Computed values

WFe2 (I4/mmm), (103) surface by r2SCAN meta-GGA → work function 4.85 eV
Sc₃GeSe₂ (Immm), (010)-oriented surface by r2SCAN meta-GGA → work function 3.32 eV
Co₂Fe₇ (P3̄m1), (101̄6)-oriented surface by r2SCAN meta-GGA → work function 4.15 eV
Ag₃La₅ (I4/mcm), (112)-oriented surface by r2SCAN meta-GGA → work function 2.83 eV
LaPdAl3 (I4mm), (110) surface by r2SCAN meta-GGA → work function 3.82 eV
Ga₂Y₆N (Fm3̄m), (110)-oriented surface by DFT (PBEsol) → work function 2.65 eV
Pt₃Ge (I4/mcm), (101)-oriented surface by r2SCAN meta-GGA → work function 5.32 eV
MnFeGa (P63/mmc), (11-20) surface by r2SCAN meta-GGA → work function 4.66 eV
Ti2NbZn (F-43m), (310) surface by r2SCAN meta-GGA → work function 3.66 eV
GaCr₂V₃ (P3̄m1), (112̄0)-oriented surface, no spin by DFT (PBEsol) → work function 4.82 eV
Pt₂SmSi₂ (P4/nmm), (103)-oriented surface by r2SCAN meta-GGA → work function 4.17 eV
Ti₄N (Cmmm), (201)-oriented surface by r2SCAN meta-GGA → work function 4.25 eV
BePt₂Fe (I4/mmm), (112)-oriented surface by r2SCAN meta-GGA → work function 5.01 eV
Y₃SiTe₂ (Immm), (103)-oriented surface by r²SCAN+rVV10 → work function 3.23 eV
LaCoAs2 (P4/nmm), (100) surface by r2SCAN meta-GGA → work function 3.56 eV
TiVN (P4/nmm), (001) surface by r2SCAN meta-GGA → work function 3.28 eV
Ta₅B₆ (Cmmm), (101)-oriented surface by r2SCAN meta-GGA → work function 4.29 eV
InPd₂Ba (Pnma), (101)-oriented surface by DFT-LDA → work function 2.68 eV
ThNd₂Si₄ (Immm), (112)-oriented surface by r2SCAN meta-GGA → work function 3.47 eV
BeTa₂ (I4/mcm), (310)-oriented surface by r2SCAN meta-GGA → work function 4.18 eV
GaZnCo (Pmmm), (010)-oriented surface by r2SCAN meta-GGA → work function 4.39 eV
Ga₃Co₂Ca (Cmcm), (110)-oriented surface by r2SCAN meta-GGA → work function 3.59 eV
Ni₂GeP (Pbcm), (110)-oriented surface, no spin by r2SCAN meta-GGA → work function 4.94 eV
Ga₂Co₃Ge₂ (Immm), (114)-oriented surface by r2SCAN meta-GGA → work function 4.70 eV
ScV2Ga4 (I4/mmm), (001) surface by r2SCAN meta-GGA → work function 3.70 eV
fcc Ir (Fm-3m), (211) surface by r2SCAN meta-GGA → work function 5.29 eV [observed: Ir (A1 (fcc), Fm-3m): work function 5.03 eV (thermionic emission)]
NiBaH₄ (Cmcm), (010)-oriented surface, no spin by r2SCAN meta-GGA → work function 2.76 eV
Rh₃Ni (I4/mmm), (213)-oriented surface by r2SCAN meta-GGA → work function 4.75 eV
Nb₂Zr₂C₃ (C2/m), (201)-oriented surface by r2SCAN meta-GGA → work function 3.48 eV
Ti₂Ge₃ (Cmce), (010)-oriented surface by r2SCAN meta-GGA → work function 4.49 eV
MoZrN₂ (Pnma), (012)-oriented surface by r2SCAN meta-GGA → work function 3.84 eV
GaCu₈ (I4/mmm), (211)-oriented surface by r2SCAN meta-GGA → work function 4.45 eV